First-principles data

| Formula | Case | Theory | Remark | IR band intensity per simulation cell (sum over both field directions parallel to the surface) [km/mol] |
|---|---|---|---|---|
| hydroxylated (101) face of α-cristobalite SiO₂ with 4.9 OH nm⁻² present as single silanols | band of the bend of OH bonded to Si (one mode per cell) at the reacting site after the step O-SiMe3* + InMe3 → O-InMe2* + SiMe4 (earlier: SiMe3(NMe2) binds at O-H and loses NMe2 as HNMe2), computational cell 1.6 nm² in area | GGA-PBEsol | not checked against measurements; another conformer than in r2SCAN+rVV10; the product may have lower forms; rough, from few k-points | 17 |